DFT results

With LAK on r2SCAN geometries, we obtain for an O atom (bonded to 2 Ga and 1 Zn at 1.84 to 1.92 Å) in amorphous InGaZnO4 (quenched structure 4, no defects) (remark: such values missed their lab check; a learned potential made the glass) a nuclear quadrupole coupling constant C_Q of ¹⁷O of 4.36 MHz.